Calculated properties

r2SCAN+D4 run on Cd2Hg3STe4 (Cm), (010) face, film 9.0 angstroms in thickness finished: IP = 5.42 eV
PBEsol run on KTaN2 (potassium tantalum nitride) (I-42d), (110) face, film 8.2 angstroms in thickness finished: IP = 3.55 eV
HSE06 run on SrTaF7 (strontium tantalum fluoride) (P21/m), (010) face, film 3.6 angstroms in thickness finished: IP = 10.30 eV
r2SCAN run on Li2TiN2 (P-3m1), (11-20) surface, 4.6 Å film finished: IP = 3.84 eV
HSE06 run on MgIn2Se4 (magnesium indium selenide) (I-42m), (101) face, film 10.3 angstroms in thickness finished: IP = 6.52 eV
r2SCAN+D3(BJ)-ATM run on CaSnTeO6 (P312), (11-20) surface, 10.6 Å film finished: IP = 7.23 eV
PBEsol run on Li2HfCl6 (lithium hafnium chloride), bromine-for-chlorine substitution (BrCl) in a sheet, 1 in every 24 substituted finished: IP = 7.71 eV
HSE06 run on ThNCl (thorium nitride chloride) (P4/nmm), (100) face, film 12.1 angstroms in thickness finished: IP = 5.22 eV
r2SCAN+D3(BJ)-ATM run on MgHg2SSe2 (Cmc21), (010) face, film 3.6 angstroms in thickness finished: IP = 5.76 eV
PBEsol run on FrAgS (Cmcm), (100) surface, 10.7 Å film finished: IP = 4.17 eV
r2SCAN run on Mg2VBr6 (magnesium vanadium bromide) (C2/m), nanosheet, 1L finished: IP = 5.40 eV
HSEsol run on BaMnP2S8 (P-3), (11-20) face, film 8.7 angstroms in thickness finished: IP = 6.01 eV
rVV10 run on Pt4S5Te3 (Pm), nanosheet, 1L (remark: doubtful) finished: IP = 5.05 eV
PBEsol run on LiAlTe2 (lithium aluminum telluride) (I-42d), (110) face, film 11.2 angstroms in thickness finished: IP = 5.73 eV
PBEsol run on ScSe2 (scandium selenide) (C2/m), (001) face, film 15.7 angstroms in thickness finished: IP = 5.00 eV
PBEsol run on Fr2TlRhF6 (francium thallium rhodium fluoride) (Fm-3m), (110) face, film 9.8 angstroms in thickness finished: IP = 4.63 eV
r2SCAN run on SiP2, Ge substituting for P (site 2 of 4) in a sheet, 1 in 32 finished: IP = 5.66 eV
HSE03 run on Ag2AlBSe4 (I-4), (100) face, film 11.5 angstroms in thickness finished: IP = 6.01 eV
r2SCAN+rVV10 run on beta-strontium cyanamide (R-3m), (11-20) face, film 5.9 angstroms in thickness finished: IP = 3.71 eV
r2SCAN+SOC run on KAuCl2 (C2/m), (010) surface, 14.8 Å film finished: IP = 5.87 eV
r2SCAN run on CdGa2HfO6 (cadmium gallium hafnium oxide) (P-3m1), (11-20) face, film 5.1 angstroms in thickness finished: IP = 6.03 eV
HSE06 run on SnSi3 (tin silicide) (Pmmn), (100) face, 10.1 Å thick hydrogen-passivated film finished: IP = 5.02 eV
HSE06 run on Y2Sc2AlN5 (yttrium scandium aluminum nitride) (C2/m), (100) face, film 14.1 angstroms in thickness finished: IP = 2.95 eV
r2SCAN+rVV10 run on InGaWO6 (indium gallium tungsten oxide) (P-421m), (100) face, film 9.4 angstroms in thickness finished: IP = 7.71 eV
PBEsol+D3(BJ) run on MgBe2P2 (P-3m1), (10-11) surface, 14.0 Å film finished: IP = 4.20 eV
HSE06 run on ilmenite magnesium titanate, (10-11) face, film 12.5 angstroms in thickness finished: IP = 7.28 eV
r2SCAN+D3(BJ) run on TeSe2 (R-3m), nanosheet, 5 layers thick finished: IP = 5.60 eV
r2SCAN run on MgCd5Te6 (magnesium cadmium telluride) (Cm), (010) face, film 13.7 angstroms in thickness finished: IP = 5.69 eV
HSE12s run on PtSe2 (platinum diselenide) (R-3m), nanosheet, 2 layers thick finished: IP = 5.77 eV
r2SCAN run on YAuO2 (yttrium gold oxide) (R-3m), (11-20) face, film 12.4 angstroms in thickness finished: IP = 4.51 eV
HSE06 run on K2NaBi intermetallic (P63/mmc), (10-10) face, film 4.9 angstroms in thickness finished: IP = 2.00 eV
PBEsol run on 1T-Li2NiO2, (0001) face, film 9.9 angstroms in thickness finished: IP = 2.35 eV